DFT results

| Compound | Symmetry | Functional | Mean atomic volume [Å^3/atom] |
|---|---|---|---|
| Pb6SnS7 (lead tin sulfide) | R-3 | GGA-PBE | 26.9 |